1. Cu2GaBS4 [No. 82]: r2SCAN meta-GGA bulk modulus 101 GPa
2. HfV3O9 [Cc]: r2SCAN+U bulk modulus 37 GPa
3. HfPtSi [No. 216]: r2SCAN meta-GGA bulk modulus 174 GPa
4. AgMg2AlS4 [No. 31]: r2SCAN meta-GGA bulk modulus 64 GPa
5. CdIn2GeN4 [No. 62]: r2SCAN meta-GGA bulk modulus 144 GPa
6. Li4Al8Nb3VN16 [No. 4]: r2SCAN meta-GGA bulk modulus 143 GPa
7. LaCoSb2 [No. 129]: DFT-LDA bulk modulus 83 GPa
8. Hg2GaTe3I [P21]: r2SCAN+rVV10 bulk modulus 26 GPa